Calculated properties

When AgCo2Ni (P21/m) is calculated with PBEsol, the ρ is 9.786 g/cm^3, the ⟨d_NN⟩ is 2.453 Å, the cell length a is 4.525 Å, the unit-cell parameter b is 2.587 Å, the unit-cell edge length c is 8.397 Å and the conventional unit cell angle β is 100.9 °.
We ran r2SCAN on ordered MgAs0.5Sb1.5 (Cmc21) and found that its ρ is 4.157 g/cm^3, its ⟨d_NN⟩ is 2.692 Å, its cell length a is 13.72 Å, its unit-cell parameter b is 7.749 Å, its unit-cell edge length c is 7.345 Å and its ⟨d⟩ from the As site to its 4 NNs is 2.659 Å.
We ran r2SCAN on C5Hf3W2 (R-3m) and found that its ρ is 13.87 g/cm^3, its ⟨d_NN⟩ is 2.245 Å, its cell length a is 3.200 Å, its unit-cell edge length c is 39.00 Å and its ⟨d⟩ from the Hf site to its 6 NNs is 2.292 Å.
When AlPd7 (I4/mmm) is calculated with r2SCAN, the ρ is 10.88 g/cm^3, the ⟨d_NN⟩ is 2.718 Å, the cell length a is 3.888 Å, the unit-cell edge length c is 15.60 Å and the ⟨d⟩ from the Pd site to its 12 NNs is 2.756 Å.
We ran r2SCAN on Cu2NiRh3 (P4mm) and found that its ρ is 10.89 g/cm^3, its ⟨d_NN⟩ is 2.542 Å, its cell length a is 2.673 Å, its unit-cell edge length c is 10.55 Å and its ⟨d⟩ from the Rh site to its 12 NNs is 2.631 Å.
In the lab, CuY (Pm-3m) shows a = 3.476 Å (CsCl type, 298 K). We ran PBEsol on B2 CuY and found that its ρ is 6.308 g/cm^3, its ⟨d_NN⟩ is 2.965 Å, its cell length a is 3.424 Å and its ⟨d⟩ from the Cu site to its 8 NNs is 2.965 Å.
We ran r2SCAN+rVV10 on Hf4NbSe5Te5 (P3m1) and found that its ρ is 7.457 g/cm^3, its ⟨d_NN⟩ is 2.724 Å, its cell length a is 3.807 Å, its unit-cell edge length c is 32.64 Å and its ⟨d⟩ from the Nb site to its 6 NNs is 2.744 Å.
In the lab, ZnO (Fm-3m) shows a density of 6.91 g/cm³ (rock salt) and a = 4.28 Å (NaCl type). When rock-salt zinc oxide is calculated with PBEsol, the ρ is 6.963 g/cm^3, the ⟨d_NN⟩ is 2.133 Å, the cell length a is 4.266 Å and the ⟨d⟩ from the Zn site to its 6 NNs is 2.133 Å.